## BaCd₂(PO₄)₂ (space group R3̄, no. 148)
AFQMC on cohesion (with the RPA's size correction) results
cohesive energy by AFQMC: 4.95 eV per atom
share of the cohesive energy that comes from correlation: 38 %

## rhombohedral Al4C3 (space group R-3m)
AFQMC on cohesion (with the RPA's size correction) results
cohesive energy by AFQMC: 5.51 eV per atom
share of the cohesive energy that comes from correlation: 32 %

## Ba3(PO4)2 (space group R-3m)
AFQMC on cohesion (with the RPA's size correction) results
cohesive energy by AFQMC: 5.85 eV per atom
share of the cohesive energy that comes from correlation: 35 %

## Al2AsP (space group I-42d)
AFQMC on cohesion (with the RPA's size correction) results
cohesive energy by AFQMC: 4.10 eV per atom
share of the cohesive energy that comes from correlation: 39 %